Computed values

| Crystal | Space group | Functional | Fermi-level density of states [per eV per atom] |
|---|---|---|---|
| Ba3Pd7Ge4 | C2/m | DFT-r2SCAN | 0.51 |
| PrAs | Fm-3m | r2SCAN+rVV10 | 0.088 |
| LaMg6Ni6 | Immm, no. 71 | DFT-r2SCAN | 0.46 |
| HfZr2Ni2Pd2P4 | Pm | DFT-r2SCAN | 0.18 |
| Zr4Rh3Pd | Pm, no. 6 | DFT-r2SCAN | 0.81 |
| Sc3RuC3 | Cmcm, no. 63 | DFT-r2SCAN | 0.64 |
| YSc2ZrO | P4/mmm | DFT-r2SCAN | 0.80 |
| ScMg2ZrCu2Au2 | P-4m2 | DFT-r2SCAN | 0.59 |
| Ca4RuIn | C2/c, no. 15 | DFT-r2SCAN | 0.42 |
| Ag2ZnF5 | Cmcm, no. 63 | DFT-r2SCAN | 0.23 |
| Nb5Si4 | P63/mcm, no. 193 | DFT-r2SCAN | 0.44 |
| Mg2PdSn | P4/mmm, no. 123 | DFT-r2SCAN | 0.30 |
| Ag2Zn3Ga2 | C2/m, no. 12 | DFT-r2SCAN | 0.29 |
| Sc4RuZn3 | P4/mmm | DFT-r2SCAN | 0.61 |
| La3ScSb4 | P2/c, no. 13 | r2SCAN+rVV10 | 0.092 |
| Pt2AuB | R-3m, no. 166 | DFT-r2SCAN | 0.20 |
| YAg2Sb2 | Cmcm | DFT-r2SCAN | 0.28 |
| Sc8CSe3S4 | R-3m | DFT-r2SCAN | 0.44 |
| Cr2CoPt8 | C2/m, no. 12 | DFT-r2SCAN | 0.91 |
| Sc6SbS4 | Cmcm, no. 63 | DFT-r2SCAN | 0.65 |
| Mg2CuAl | P4mm, no. 99 | DFT-r2SCAN | 0.33 |
| La2NiZrS5 | Cmc21 | DFT-r2SCAN | 0.057 |
| Cr2Rh5 | C2/c | DFT-r2SCAN | 1.08 |
| La5RuZn2 | Pbam | DFT-r2SCAN | 1.01 |